Computed values

SbTe (space group P-3m1), Pd_Sb (site 2 of 3), site fraction 1/24; HSE06+D3(BJ) (remark: doubtful: the moment doesn't fit the electron count, so bands are partly filled on this k-mesh); theoretical occupied-unoccupied gap 0.000 eV; total spin moment per cell 2.5 Bohr magnetons; largest atomic spin magnetic moment 0.648 Bohr magnetons
chalcopyrite CuAlSe2 (space group I-42d), In substituting for Cu, 1 in 10; DFT-PBEsol; theoretical occupied-unoccupied gap 0.447 eV
β-HgS (space group F-43m), Zr substituting for Hg, 1 in 16; DFT-r2SCAN; theoretical occupied-unoccupied gap 0.000 eV
In6AlSb7 (space group I-4m2), neutral Va_Sb (site 2 of 4), 28 atoms/cell; DFT-HSE06; theoretical occupied-unoccupied gap 0.000 eV
FeSeO4 (ferrous selenate) (space group Pmn2_1); HISS (remark: not the ground state); theoretical occupied-unoccupied gap 4.422 eV; largest atomic spin magnetic moment 3.627 Bohr magnetons
Cs3IrO4 (space group I4/mmm), Rh_Ir, site fraction 1/4; HISS; theoretical occupied-unoccupied gap 1.674 eV; total spin moment per cell 8 Bohr magnetons; largest atomic spin magnetic moment 0.873 Bohr magnetons
In3N2P (space group R3), neutral N_P (site 2 of 2), 24 atoms/cell; mBEEF; theoretical occupied-unoccupied gap 0.000 eV
ZrTiSi2Se2 (space group P4mm); LAK; theoretical occupied-unoccupied gap 0.000 eV
Ga4Al2AsSb5 (space group P3m1), Sn_Sb (site 3 of 5), site fraction 1/20; SCAN+rVV10 (remark: doubtful: the moment doesn't fit the electron count, so bands are partly filled on this k-mesh); theoretical occupied-unoccupied gap 0.000 eV
LiCO2 (space group P2_1/c), neutral Va_O (site 1 of 2), 32 atoms/cell; DFT-HSE06; theoretical occupied-unoccupied gap 2.968 eV
In5P3S3 (space group Pm), Zn_In (next to 1 P and 3 S), site fraction 1/15; r2SCANh; theoretical occupied-unoccupied gap 1.146 eV; total spin moment per cell 1 Bohr magnetons; largest atomic spin magnetic moment 0.372 Bohr magnetons
stannite Cu2ZnSiTe4, Hg_Cu, x_Hg = 25%; DFT (LDA); theoretical occupied-unoccupied gap 0.000 eV
MgZn2S3 (space group P6_3mc), neutral Mg_i, 36 atoms/cell; TASK; theoretical occupied-unoccupied gap 1.833 eV
LiCaUF8 (space group I-4), O substituting for F (3-fold site), 6.25% O; DFT-HSE06; theoretical occupied-unoccupied gap 3.136 eV; total spin moment per cell 1 Bohr magnetons; largest atomic spin magnetic moment 0.860 Bohr magnetons
MgMn5O8 (space group I-4m2), Re_Mn (site 1 of 2), site fraction 1/10; DFT-PBEsol (remark: not the ground state; doubtful: the moment doesn't fit the electron count, so bands are partly filled on this k-mesh); theoretical occupied-unoccupied gap 0.000 eV
ZrTiGe2Te2 (space group P4mm), Bi_Zr, site fraction 1/4; MS-B86bl; theoretical occupied-unoccupied gap 0.000 eV
CuHgF5 (space group P-1); HISS; theoretical occupied-unoccupied gap 2.902 eV; largest atomic spin magnetic moment 1.338 Bohr magnetons
Mn2CoAl (space group F-43m), In substituting for Co, 1 in 8; DFT-HSE06 (remark: doubtful: the moment doesn't fit the electron count, so bands are partly filled on this k-mesh); theoretical occupied-unoccupied gap 0.000 eV; total spin moment per cell 62.75 Bohr magnetons; largest atomic spin magnetic moment 3.949 Bohr magnetons
In4Ga2As5Sb (space group P2), neutral Va_As (site 2 of 3), 24 atoms/cell; DFT-PBEsol (remark: doubtful: it relaxed to a cell whose proportions differ from the given one's by over 8%); theoretical occupied-unoccupied gap 0.000 eV
K2CuNiF6 (space group I4/mmm), Zn substituting for Cu, 1 in 4; DFT-PBEsol; theoretical occupied-unoccupied gap 0.000 eV
Sn2GeSi11 (space group Cm), In_Sn (site 1 of 2), site fraction 1/6; DFT-PBEsol; theoretical occupied-unoccupied gap 0.000 eV
ZnTe (zinc telluride) (space group F-43m), Rh_Zn, site fraction 1/16; DFT-HSE06; theoretical occupied-unoccupied gap 1.141 eV; total spin moment per cell 3 Bohr magnetons; largest atomic spin magnetic moment 1.681 Bohr magnetons
Cu2HgSiSe4 (space group Pmn2_1), Ge_Si, site fraction 1/4; DFT-PBEsol; theoretical occupied-unoccupied gap 0.000 eV
Pb2Cd2SnS5 (space group R-3m); DFT-HSE06; theoretical occupied-unoccupied gap 0.893 eV
Ga5SnP2As2Sb2 (space group Cm), far pair; DFT-HSE06; theoretical occupied-unoccupied gap 0.000 eV
ZrSn4S7Se3 (space group P3m1), As_Se (site 1 of 3), site fraction 1/9; HSE06+D3(BJ); theoretical occupied-unoccupied gap 0.000 eV
Ga8P7As (space group R3); AM05; theoretical occupied-unoccupied gap 0.131 eV
ZrPtSi (space group Pnma); DFT (LDA); theoretical occupied-unoccupied gap 0.000 eV
SiO2 (silicon dioxide) (space group C2/c), vanadium on the silicon site (site 1 of 2), x_V = 16.7%; r2SCAN+SOC; theoretical occupied-unoccupied gap 0.781 eV
M'-type lutetium orthotantalate, Te_Lu, site fraction 1/4; DD-r2SCANH (remark: doubtful: the k-mesh, or the interpolation on it, may be too coarse); theoretical occupied-unoccupied gap 0.000 eV
Cd2HgZnTe4 (space group Amm2), B substituting for Zn, 1 in 4; DFT-PBEsol; theoretical occupied-unoccupied gap 0.000 eV
Ga4AlP2Sb3 (space group R3m); PBEsol+D3(BJ); theoretical occupied-unoccupied gap 0.000 eV